{"compound": "V2HfWS8", "space_group": "Pmm2", "method": "r²SCAN", "magnetic moment [μB/atom]": 0.14}